ordered Hf0.5Zr0.5O2 (Pc), Sc(Hf) center, polar orthorhombic phase, Hf and Zr in alternate (001) planes, charge +1, spin 1, about C1 symmetry, nucleus: O with 1 Sc at 2.15 Å, 1 Hf at 2.25 Å and 1 Zr at 2.27 Å, with the most spin, mean of 2 alike; HSE06 (remark: a lower, rearranged state exists); p-projected spin magnetization within the atom's PAW sphere: 0.659 electrons